DFT (r2SCAN) predicts that WC [P-6m2, No. 187] (WC-type structure, under a constant hydrostatic pressure of 8 GPa, in tension along [2-1-10], other stresses relaxed, stress and strain counted from the hydrostatic state) has a true stress at 30% tensile strain of 62.7 GPa.
DFT-PBEsol predicts that FeCo [Pm-3m, No. 221] (in tension along [100], other stresses relaxed) has a true stress at 12.5% tensile strain of 10.3 GPa, a true stress at 13.1% tensile strain of 10.2 GPa, a true stress at 13.8% tensile strain of 9.89 GPa and a true stress at 15% tensile strain of 8.98 GPa.
RPBE predicts that ordered Si-for-Mo substitution (1 per 16 Mo sites) in Mo [Im-3m, No. 229] (neutral Mo15Si cell of symmetry Pm-3m, in tension along [100], other stresses relaxed) has a true stress at 1% tensile strain of 3.06 GPa, a true stress at 2.5% tensile strain of 7.29 GPa, a true stress at 5% tensile strain of 13.5 GPa, a true stress at 7.5% tensile strain of 18.1 GPa, a true stress at 10% tensile strain of 21.5 GPa and a true stress at 11.2% tensile strain of 22.4 GPa.
RPBE gives ordered W-for-Cu substitution (1 per 16 Cu sites) in Cu [Fm-3m, No. 225] (neutral Cu15W cell of symmetry Im-3m, in tension along [110], other stresses relaxed) a true stress at 1% tensile strain of 1.09 GPa, a true stress at 2.5% tensile strain of 2.36 GPa, a true stress at 5% tensile strain of 3.70 GPa, a true stress at 6.2% tensile strain of 3.99 GPa, a true stress at 7% tensile strain of 4.00 GPa and a true stress at 7.5% tensile strain of 4.04 GPa.
DFT (r2SCAN) gives ordered Si-for-Ru substitution (1 per 16 Ru sites) in Ru [P63/mmc, No. 194] (neutral Ru15Si cell of symmetry P-6m2, in tension along [0001], other stresses relaxed) (remark: run without spin, though a magnetic state lies lower at the highest stress) a true stress at 11.2% tensile strain of 36.6 GPa, a true stress at 12.5% tensile strain of 35.8 GPa and a true stress at 15% tensile strain of 34.1 GPa.
DFT-PBEsol gives AlN [F-43m, No. 216] (in tension along [100], other stresses relaxed) (remark: past the first instability in r2SCAN) a true stress at 37.5% tensile strain of 86.8 GPa, a true stress at 40% tensile strain of 88.8 GPa, a true stress at 42.5% tensile strain of 90.1 GPa, a true stress at 45% tensile strain of 90.6 GPa, a true stress at 47.5% tensile strain of 90.1 GPa and a true stress at 50% tensile strain of 88.2 GPa.
DFT-PBEsol gives CaO [Fm-3m] (in tension along [110], other stresses relaxed) (remark: past the first instability in r2SCAN) a true stress at 17.5% tensile strain of 21.6 GPa, a true stress at 20% tensile strain of 22.8 GPa, a true stress at 22.5% tensile strain of 23.7 GPa, a true stress at 25% tensile strain of 24.2 GPa, a true stress at 27.5% tensile strain of 24.5 GPa and a true stress at 30% tensile strain of 24.5 GPa.
DFT (r2SCAN) predicts that SiC [F-43m] (under a constant hydrostatic pressure of 4 GPa, in tension along [100], other stresses relaxed, stress and strain counted from the hydrostatic state) has a true stress at 1% tensile strain of 3.61 GPa, a true stress at 2.5% tensile strain of 9.20 GPa, a true stress at 5% tensile strain of 18.9 GPa, a true stress at 7.5% tensile strain of 29.0 GPa, a true stress at 10% tensile strain of 39.1 GPa and a true stress at 12.5% tensile strain of 49.1 GPa.
RPBE predicts that RuSi [Pm-3m, No. 221] (under a constant hydrostatic tension of 2 GPa, in tension along [111], other stresses relaxed, stress and strain counted from the hydrostatic state) has a true stress at 1% tensile strain of 1.69 GPa, a true stress at 2.5% tensile strain of 4.18 GPa and a true stress at 5% tensile strain of 7.90 GPa.
DFT-PBEsol gives ZrO2 [Pca21, No. 29] (polar orthorhombic structure, axes b < c < a, in tension along [100], other stresses relaxed) a true stress at 1% tensile strain of 2.90 GPa, a true stress at 2.5% tensile strain of 6.85 GPa, a true stress at 3.8% tensile strain of 9.62 GPa, a true stress at 4.4% tensile strain of 10.7 GPa, a true stress at 5% tensile strain of 11.6 GPa and a true stress at 5.6% tensile strain of 12.2 GPa.
DFT (r2SCAN) gives AlRu [Pm-3m, No. 221] (in tension along [210], other stresses relaxed) (remark: past the first instability in r2SCAN) a true stress at 17.5% tensile strain of 30.5 GPa, a true stress at 19.1% tensile strain of 31.3 GPa, a true stress at 19.7% tensile strain of 31.4 GPa, a true stress at 20% tensile strain of 31.3 GPa, a true stress at 20.6% tensile strain of 30.5 GPa and a true stress at 21.2% tensile strain of 24.9 GPa.
RPBE predicts that TaAl3 [I4/mmm] (D022 structure, in tension along [111], other stresses relaxed) (remark: past the first instability in r2SCAN) has a true stress at 30% tensile strain of 18.6 GPa.
DFT (r2SCAN) predicts that SnO2 [P42/mnm] (rutile-type structure, in tension along [100], other stresses relaxed) (remark: past the first instability in r2SCAN) has a true stress at 25% tensile strain of 26.4 GPa, a true stress at 27.5% tensile strain of 26.7 GPa, a true stress at 30% tensile strain of 26.6 GPa, a true stress at 32.5% tensile strain of 26.3 GPa and a true stress at 35% tensile strain of 25.4 GPa.
DFT (r2SCAN) predicts that CeO2 [Fm-3m] (fluorite-type structure, in tension along [100], other stresses relaxed) (remark: run without spin, though a magnetic state lies lower at the highest stress; past the first instability in r2SCAN) has a true stress at 37.5% tensile strain of 74.4 GPa, a true stress at 40% tensile strain of 75.6 GPa, a true stress at 42.5% tensile strain of 76.6 GPa, a true stress at 45% tensile strain of 77.1 GPa, a true stress at 47.5% tensile strain of 77.2 GPa and a true stress at 50% tensile strain of 77.0 GPa.
RPBE predicts that Ag [Fm-3m, No. 225] (in tension along [111], other stresses relaxed) has a true stress at 1% tensile strain of 0.85 GPa, a true stress at 2.5% tensile strain of 2.10 GPa, a true stress at 5% tensile strain of 4.04 GPa and a true stress at 7.5% tensile strain of 5.68 GPa.
DFT (r2SCAN) predicts that Ti5Si3 [P63/mcm, No. 193] (Mn5Si3-type structure, in tension along [10-10], other stresses relaxed) has a true stress at 1% tensile strain of 2.45 GPa, a true stress at 2.5% tensile strain of 5.98 GPa, a true stress at 5% tensile strain of 11.4 GPa, a true stress at 7.5% tensile strain of 16.1 GPa, a true stress at 10% tensile strain of 20.1 GPa and a true stress at 12.5% tensile strain of 23.3 GPa.
RPBE predicts that InAs [F-43m, No. 216] (in tension along [210], other stresses relaxed) has a true stress at 1% tensile strain of 0.55 GPa, a true stress at 2.5% tensile strain of 1.38 GPa, a true stress at 5% tensile strain of 2.70 GPa, a true stress at 7.5% tensile strain of 3.94 GPa, a true stress at 10% tensile strain of 5.07 GPa and a true stress at 12.5% tensile strain of 6.03 GPa.
DFT-PBEsol predicts that GaN [F-43m, No. 216] (in tension along [100], other stresses relaxed) has a true stress at 1% tensile strain of 1.71 GPa, a true stress at 2.5% tensile strain of 4.44 GPa, a true stress at 5% tensile strain of 9.42 GPa, a true stress at 7.5% tensile strain of 14.8 GPa, a true stress at 10% tensile strain of 20.6 GPa and a true stress at 12.5% tensile strain of 26.5 GPa.
DFT-PBEsol predicts that AlCo [Pm-3m, No. 221] (in uniaxial strain normal to (110), lateral lattice held) (remark: past the first instability in r2SCAN) has a true stress at 15% tensile strain of 33.1 GPa, a true stress at 18% tensile strain of 35.5 GPa, a true stress at 21% tensile strain of 36.9 GPa, a true stress at 24% tensile strain of 37.4 GPa, a true stress at 27% tensile strain of 37.4 GPa and a true stress at 30% tensile strain of 36.8 GPa.
RPBE predicts that Zr [P63/mmc, No. 194] (in tension along [2-1-10], other stresses relaxed) has a true stress at 6.2% tensile strain of 2.97 GPa and a true stress at 7.5% tensile strain of 2.64 GPa.
DFT (r2SCAN) predicts that NbN [Fm-3m, No. 225] (in uniaxial strain normal to (100), lateral lattice held) (remark: in r2SCAN the structure is unstable, or nearly so, even before it's strained) has a true stress at 18% tensile strain of 34.1 GPa.
RPBE predicts that ordered Ca-for-W substitution (1 per 16 W sites) in W [Im-3m, No. 229] (neutral W15Ca cell of symmetry Pm-3m, in tension along [100], other stresses relaxed) has a true stress at 13.9% tensile strain of 23.7 GPa, a true stress at 15% tensile strain of 23.6 GPa, a true stress at 16.2% tensile strain of 22.9 GPa and a true stress at 17.5% tensile strain of 22.6 GPa.
DFT-PBEsol gives ordered Sb-for-As substitution (1 per 8 As sites) in GaAs [F-43m, No. 216] (neutral Ga8As7Sb cell of symmetry F-43m, in tension along [111], other stresses relaxed) a true stress at 15% tensile strain of 11.9 GPa, a true stress at 17.5% tensile strain of 11.8 GPa and a true stress at 20% tensile strain of 9.53 GPa.
DFT (r2SCAN) predicts that Ge [P63/mmc, No. 194] (hexagonal-diamond structure, in tension along [10-10], other stresses relaxed) has a true stress at 15% tensile strain of 13.6 GPa, a true stress at 17.5% tensile strain of 14.4 GPa, a true stress at 20% tensile strain of 14.6 GPa, a true stress at 22.5% tensile strain of 14.6 GPa and a true stress at 25% tensile strain of 14.2 GPa.